Calculations on Cr3WSb8 (P422) with PBEsol+SOC (remark: doubtful: it includes the strain energy of another functional's geometry) yield an excess enthalpy over a mechanical mixture of I4/mcm CrSb2 and I4/mcm WSb2 of -10.87 meV per atom.